DFT results

| Formula | Symmetry | Case | Functional | Remark | Result |
|---|---|---|---|---|---|
| tetragonal Sr₂OTe | No. 129 | - | r²SCAN-L | - | volume 27 Å³/atom |
| BaLaF5 | C2/c | - | HISS+SOC | - | average electron effective mass 0.79 m₀ |
| tetragonal AgBS₂ | No. 122 | - | PBEsol | - | lowest optical phonon frequency at Γ (imaginary shown as negative) 40.45 cm-1; relative permittivity ε_r (electronic contribution, averaged over directions) 8.058; directionally averaged long-wavelength refractive index 2.839 |
| triclinic Na₂HgBr₂I₂ | No. 1 | - | evGW@r²SCAN | - | computed lowest direct band-gap energy E_dir 5.454 eV |
| trigonal Sn₃NbGa₂N₂ | No. 156 | - | r²SCAN+SOC | - | E_f 0.1 eV atom⁻¹ |
| monoclinic ordered CaIn₁.₅Ga₀.₅Te₄ | No. 6 | +3.6% biaxial strain in (010), no Poisson relaxation | HSE06 | - | average nearest-neighbor distance 2.846 Å; d_min(Ca–first shell) 3.368 Å; d_max from Ca to its first coordination shell 3.886 Å |
| orthorhombic LaLuNiCu | No. 38 | - | PET-OMat-S (machine-learned potential) | without LO-TO splitting | top zone-centre optical mode 160 cm-1 |
| Lu4SnN2S | P-6m2 | - | PBEsol | without LO-TO splitting | top zone-centre optical mode 437 cm-1 |